{"compound": "zinc-blende GaAs", "space_group": "F-43m", "method": "r2SCAN", "highest Gamma-point phonon wavenumber of the calculated cell [1/cm]": 265.1}
{"compound": "Ca3NP", "space_group": "P63/mmc", "method": "MACE-MPA-0 (machine-learned potential)", "highest Gamma-point phonon wavenumber of the calculated cell [1/cm]": 571.5}